Simulation summary

compound & space group & method & average nearest-neighbor distance at the 12-coordinate La site [Å] \\
\hline
LaInGe & C2/m & r²SCAN & 3.443 \\